First-principles data

La2Cs2SeSTe2 (Pm) / r²SCAN+D4 / energy of mixing from LaCsSeTe and LaCsSTe in the R3m structure: 1.477 meV/atom